formula, symmetry, case, method, γ_surf [J m-2]
Mn2FeSn3, "Cmmm, No. 65", (041) surface plane, r²SCAN, 1.10